Na2Cd11 (Pm-3) by r²SCAN => mass density 7.22 g/cm³, cohesive energy per atom 1.18 eV/atom, total density of states (TDOS) at E_F 0.32 per eV per atom
MnO4Ti (I4_1md) by r2SCAN+U => mass density 4.68 g/cm³, formation energy with respect to competing phases 21 meV/atom